{"compound": "Li3LuRh4", "space_group": "Cmmm", "method": "DFT (r2SCAN)", "magnetic moment per atom [Bohr magnetons per atom]": 0.00}
{"compound": "Co2Al4Si", "space_group": "C2/m", "method": "DFT (r2SCAN)", "magnetic moment per atom [Bohr magnetons per atom]": 0.00}
{"compound": "Sr2NiH2O2", "space_group": "I4/mmm", "method": "DFT (r2SCAN)", "magnetic moment per atom [Bohr magnetons per atom]": 0.00}
{"compound": "RbBeAs", "space_group": "C2/m", "method": "r²SCAN+rVV10", "magnetic moment per atom [Bohr magnetons per atom]": 0.00}
{"compound": "Co2Ni3Zn5", "space_group": "C2221", "method": "DFT (r2SCAN)", "magnetic moment per atom [Bohr magnetons per atom]": 0.00}
{"compound": "BiAu3I6", "space_group": "P-1", "method": "r²SCAN+rVV10", "magnetic moment per atom [Bohr magnetons per atom]": 0.00}
{"compound": "orthorhombic CoTe2", "space_group": "Pnnm", "method": "DFT (r2SCAN)", "magnetic moment per atom [Bohr magnetons per atom]": 0.33}
{"compound": "ZrH", "space_group": "Pm-3", "method": "DFT (PBEsol)", "magnetic moment per atom [Bohr magnetons per atom]": 0.00}
{"compound": "EuRhPd", "space_group": "P4122", "method": "DFT (r2SCAN)", "magnetic moment per atom [Bohr magnetons per atom]": 2.23}
{"compound": "Ag3PS4", "space_group": "Pmn21", "method": "r²SCAN+D4", "magnetic moment per atom [Bohr magnetons per atom]": 0.00}
{"compound": "Cs3Mn2Fe4As6", "space_group": "Immm", "method": "DFT (PBE)", "magnetic moment per atom [Bohr magnetons per atom]": 0.00}
{"compound": "cinnabar-type HgSe", "method": "DFT (r2SCAN)", "magnetic moment per atom [Bohr magnetons per atom]": 0.00}